Within LDA, the AbC BcA-stacked SnSSe/ZrSe2 heterobilayer with SnSSe on top, ordered Se-Sn-S from the bottom (sites lettered from the bottom, anions in capitals, strained to a common lattice) (remark: not checked against measurements; rough, as the gap is nearly or fully closed) is found to have a ΔE relative to AbC AbC stacking of 28.79 meV per unit cell, an interlayer distance between facing atomic planes of 2.947 Å, an electrostatic potential step Δφ across the slab (vacuum above minus below) of -401.5 mV, an interlayer shear phonon frequency with the layers treated as rigid of 12.3 1/cm and an ω_LBM (rigid layers) of 33.0 1/cm.